Computed values

ωB97M-V/C-PCM//B3LYP-D4 predicts that Si–N bond rupture upon NH₃ attack on the silicon nitride model compound Si(NH₂)₂(OH)-NHSiH₃ in aqueous media (3 extra explicit H2O, [etchant] = 1 M, associative pathway) (remark: this method missed its lab check; in ωB97M-V/SMD it lies below a neighboring minimum, so is no barrier from that side) has a free energy of the H-transfer transition state TS3 relative to the isolated reactants at 25 °C of 97.1 kJ mol⁻¹.

ωB97M-V//r²SCAN+rVV10 gives the reaction O-H* + Hf(MeCp)2Me2 → O-Hf(MeCp)2Me* + CH4 (Hf(MeCp)2Me2 = dimethylbis(methylcyclopentadienyl)hafnium) at a full inhibitor layer of (dimethylamino)trimethylsilane (bound by SiMe3(NMe2) + H* → SiC3H9* + C2H7N; 2.5 per nm²), less one molecule per cell, on amorphous HfO₂ film surface with an areal OH density of 6.7/nm² (A = 1.19 nm² per cell) (remark: not checked against measurements; one patch of a glass that a learned potential made) an apparent barrier (transition state vs. separated reactants) of 0.23 eV, an ETS − EIS, with the adsorbed state as initial state (IS) of 1.47 eV and a change in transition-state energy on inhibition, inhibited minus uninhibited, most favourable site on each surface of 0.66 eV.

r²SCAN-D4//ωB97X-D3(BJ) gives the reaction NbFCl₂(g) → NbFCl(g) + Cl(g) (remark: not checked against measurements) a bond dissociation energy D_0 of 4.47 eV.

ωB97M-V//PBE0-D3(BJ) gives the gas-phase reaction SiMe3(dmae) → SiMe3 + dmae (dmae: 2-dimethylaminoethoxo) (remark: not checked against measurements) a BDE_298 of 494.6 kJ mol⁻¹, a Gibbs free energy of reaction at 298 K and 1 bar of 436 kJ mol⁻¹, a Gibbs free energy of reaction at 500 K and 1 bar of 395 kJ mol⁻¹ and a Gibbs free energy of reaction at 700 K and 1 bar of 353 kJ mol⁻¹.

PBEsol on HSE06 geometries gives the complex formed by Al on the Si site and the H interstitial (Al_Si–Hᵢ) in 4H-silicon carbide (4H polytype, charge -1, spin 1/2, on the quasi-cubic site of Si, about Cs symmetry, nucleus: Si with 4 C at 1.85 to 1.90 Å, 3.89 Å from the atom with the most spin, mean of 2 alike) (remark: this charge is never the stable one; the isotropic part lacks core polarization) an A_iso(²⁹Si) of -40.3 MHz and an A_dip(²⁹Si) (A∥ = A_iso + 2A_dip) of -4.24 MHz.

r²SCAN-D4//ωB97X-D3(BJ) gives the gas-phase dissociative ionization e⁻ + Ir(allyl)2 → Ir(allyl)⁺ + allyl + 2 e⁻ (remark: not checked against measurements) a thermodynamic threshold (T = 0 K) of 10.63 eV.

rev-vdW-DF2 gives flake-C10 adsorbed on Ir(111) (flake-C10: two fused rings of six bare carbon atoms) (remark: this method missed its lab check) a formation energy relative to CH₄(g) and H₂(g) of 17.59 eV.

ωB97M-V//ωB97X-D3(BJ) predicts that loss of neutral TiCl₃ on electron ionization of gaseous TiCl₃(O₂CH) to leave a rearranged O₂CH⁺ cation and 2 free electrons (remark: not checked against measurements) has a thermodynamic threshold (T = 0 K) of 11.26 eV.